Simulation summary

1. tetragonal LaCuOSe (P4/nmm, No. 129), (100)-oriented surface, slab thickness = 8.0 Å: r²SCAN E<sub>vac</sub> − E<sub>VBM</sub> 3.64 eV
2. trigonal ordered In<sub>0.25</sub>Al<sub>0.75</sub>N (P3m1, No. 156), (11-20)-oriented surface, slab thickness = 6.4 Å: GGA-PBEsol E<sub>vac</sub> − E<sub>VBM</sub> 5.50 eV
3. tetragonal ScTaO<sub>4</sub> (I4<sub>1</sub>md, No. 109), (110)-oriented surface, slab thickness = 9.5 Å: GGA-PBEsol E<sub>vac</sub> − E<sub>VBM</sub> 7.75 eV
4. orthorhombic ordered W<sub>0.5</sub>Mo<sub>0.5</sub>S<sub>2</sub> (Pmma, No. 51), isolated sheet, 2-layer: rev-vdW-DF2 E<sub>vac</sub> − E<sub>VBM</sub> 5.40 eV
5. GaAl<sub>2</sub>As<sub>3</sub>, slab model of the (010) surface, t<sub>film</sub> ≈ 12 Å, surface ∥ parent {110}_cubic, outermost As → Sb: HSE06@PBE E<sub>vac</sub> − E<sub>VBM</sub> 4.93 eV
6. monoclinic YScN<sub>2</sub> (C2/m, No. 12), (010)-oriented surface, slab thickness = 5.0 Å: GGA-PBE E<sub>vac</sub> − E<sub>VBM</sub> 3.12 eV
7. trigonal ordered Mg<sub>0.5</sub>Cd<sub>0.5</sub>S (P3m1, No. 156), (11-20)-oriented surface, slab thickness = 6.1 Å: GGA-PBEsol E<sub>vac</sub> − E<sub>VBM</sub> 6.21 eV
8. zinc blende CdO, (110)-oriented surface, slab thickness = 5.4 Å: GGA-PBEsol E<sub>vac</sub> − E<sub>VBM</sub> 5.63 eV
9. GaAl3N4 (P3m1), (11-20) surface, 4.7 Å film: PBE0@PBE E<sub>vac</sub> − E<sub>VBM</sub> 6.66 eV
10. trigonal InBPAs (P3m1, No. 156), (11-20)-oriented surface, slab thickness = 7.4 Å: vdW-DF-C09 E<sub>vac</sub> − E<sub>VBM</sub> 4.91 eV
11. rhombohedral C<sub>3</sub>Si (R3m, No. 160), (11-20)-oriented surface, slab thickness = 4.3 Å: GGA-PBE E<sub>vac</sub> − E<sub>VBM</sub> 4.67 eV
12. HfTiO4 (P21/m), (010) surface, 7.3 Å film: GGA-PBEsol E<sub>vac</sub> − E<sub>VBM</sub> 7.41 eV
13. HfZr2Se6 (C2/m), sheet, 1 layer: GGA-PBEsol E<sub>vac</sub> − E<sub>VBM</sub> 5.53 eV
14. monoclinic ordered Si<sub>0.5</sub>Sn<sub>0.5</sub> (Cm, No. 8), (010)-oriented surface, slab thickness 8.4 Å, H-passivated: r²SCAN E<sub>vac</sub> − E<sub>VBM</sub> 4.70 eV
15. 2H-SnS<sub>2</sub> (P-3m1, No. 164), isolated sheet, 5-layer: r²SCAN+D3(BJ)-ATM E<sub>vac</sub> − E<sub>VBM</sub> 7.05 eV; vs lab value: SnS2 (P-3m1): ionisation energy = 6.44 eV (single crystal, 300 K, slight surface contamination, possible band bending, XPS)
16. zinc blende SiC, (110)-oriented surface, slab thickness 4.6 Å, H-passivated: r²SCAN E<sub>vac</sub> − E<sub>VBM</sub> 5.45 eV